Simulation summary

1. NiPSe in Pmn2₁: hybrid DFT (HSE06) formation energy per atom -0.30 eV/atom